Computed values

HSE06+D3(BJ) run on O vacancy with added 2 H near the interface of amorphous HfO2 on monolayer WSe2, a-HfO2 side of interface 1, d = 2.0 Å (remark: one site in one model; the passivant doesn't stay bonded at the defect) finished: total spin magnetization in charge state +4 = 0.00 μB
LC-ωPBE-D3(BJ)/SMD//B3LYP-D4 run on aqueous oxidation of the Si-Si bond of Si(SiH3)(PH2)(OH)-SiH3 (a cluster model of silicon with phosphorus) by H2O2, 3 addl. explicit H2O, 1 M etchant, alt. path (not lowest found), stepwise oxidation (remark: this method missed its lab check) finished: largest free energy barrier at 25 °C measured from the reactants or any preceding minimum = 134.0 kJ/mol